Calculations on a neutral copper-on-platinum antisite defect in PtCu₅ (space group Cm) (Cu-rich environment, 36 atoms per supercell) with DFT-PBEsol yield a formation energy of 0.02 eV.

Calculations on a neutral antimony-site vacancy (site 1 of 2) in ordered GaAs₀.₂₅Sb₀.₇₅ (space group P-4m2) (relative to the pure elements, supercell of 32 atoms) with r2SCAN+SOC (remark: doubtful: it includes the strain energy of another functional's geometry) yield a formation energy of 3.21 eV.

With DFT-HSE06, we obtain for a neutral titanium-site vacancy (next to 12 Al) in Ti₃CoAl₈ (space group P2/m) (relative to the pure elements, supercell of 24 atoms) (remark: doubtful: it includes the strain energy of another functional's geometry) a formation energy of 2.46 eV.

With DFT-HSE06, we obtain for a neutral indium-on-phosphorus antisite defect (site 1 of 3) in In₆N₂P₃Sb (space group Pm) (relative to the pure elements, supercell of 24 atoms) (remark: doubtful: it includes the strain energy of another functional's geometry) a formation energy of 2.85 eV.

With DFT-PBEsol, we obtain for a neutral cobalt-site vacancy (16-fold site) in NbCo₅ (space group F-43m) (Nb-rich environment, 24 atoms per supercell) a formation energy of 2.04 eV.

With DFT-PBEsol, we obtain for a neutral gallium-site vacancy (next to 3 As and 1 Te) in Ga₅As₃Te₃ (space group Pmm2) (relative to the pure elements, supercell of 66 atoms) a formation energy of 1.81 eV.

With DFT-r2SCAN, we obtain for a neutral gallium-site vacancy (5-fold site) in LaZnGa₃ (space group P-1) (relative to the pure elements, supercell of 30 atoms) a formation energy of 0.92 eV.

With DFT-HSE06, we obtain for a neutral scandium-on-barium antisite defect (site 1 of 2) in Ba₃Sc₂BiO₉ (space group P-3m1) (relative to the pure elements, supercell of 30 atoms) (remark: doubtful: it includes the strain energy of another functional's geometry) a formation energy of -2.76 eV.

With PET-OMat-S (machine-learned potential), we obtain for a neutral magnesium-site vacancy (5-fold site) in Mg₃BN₃ (space group P4/mmm) (relative to the pure elements, supercell of 56 atoms) a formation energy of 2.75 eV.

Calculations on a neutral tin-site vacancy (next to 4 Si) in SnSi₄C (space group Cm) (relative to the pure elements, supercell of 36 atoms) with optB88-vdW (remark: doubtful: it includes the strain energy of another functional's geometry) yield a formation energy of 0.40 eV.

With PET-OMAD-S (machine-learned potential), we obtain for a neutral tin-on-selenium antisite defect in a sheet of InSnSe₃ (relative to the pure elements, supercell of 30 atoms) a formation energy of 0.45 eV.

With DFT-r2SCAN, we obtain for a neutral nickel-site vacancy in PtPdNi₄ (space group F-43m) (relative to the pure elements, supercell of 24 atoms) a formation energy of 0.44 eV.

With DFT-PBEsol, we obtain for a neutral magnesium-site vacancy (next to 1 Ga, 10 Mg and 1 Zn) in Mg₆ZnGa (space group C2/m) (relative to the pure elements, supercell of 32 atoms) a formation energy of 0.62 eV.

With r2SCAN+SOC, we obtain for a neutral cesium-on-potassium antisite defect in Cs₂K₂CdP₂ (space group R-3m) (relative to the pure elements, supercell of 49 atoms) (remark: doubtful: it includes the strain energy of another functional's geometry) a formation energy of 0.00 eV.

Calculations on a neutral tin interstitial in Pd₃NiSn₆ (space group P2₁/c) (relative to the pure elements, supercell of 40 atoms) with r2SCAN+rVV10 (remark: doubtful: it includes the strain energy of another functional's geometry) yield a formation energy of 0.61 eV.

With DFT-PBEsol, we obtain for a neutral platinum-site vacancy (site 1 of 2) in MoPt₃ (space group I4/mmm) (Pt-rich environment, 36 atoms per supercell) a formation energy of 1.66 eV.